DFT results

We ran r²SCAN on a complex of a H interstitial and Na substituting for Zn in cubic ZnS (most stable geometry for each charge state) (remark: the pair may not be bound; not checked against measurements) and found that its lowest principal value of the elastic dipole tensor for q = -2, E$_F$ = E$_{VBM}$ (positive = expansive) is 7.0 eV, its intermediate principal value of the force dipole tensor (elastic dipole, positive for dilation of the crystal) in the -2 charge state, E$_F$ at the valence band top is 7.1 eV and its largest elastic dipole eigenvalue at charge -2, Fermi energy at the valence-band maximum (positive if the lattice expands) is 9.3 eV.

We ran HSE on a Ni interstitial in zircon (ZrSiO$_4$) (lowest-energy state along the hop path) (remark: the supercell may bias an open shell's anisotropy; not checked against measurements) and found that its lowest principal value of the elastic dipole tensor for q = +2, E$_F$ = E$_{VBM}$ (positive = expansive) is 6.6 eV, its intermediate principal value of the force dipole tensor (elastic dipole, positive for dilation of the crystal) in the +2 charge state, E$_F$ at the valence band top is 7.5 eV and its largest elastic dipole eigenvalue at charge +2, Fermi energy at the valence-band maximum (positive if the lattice expands) is 16.1 eV.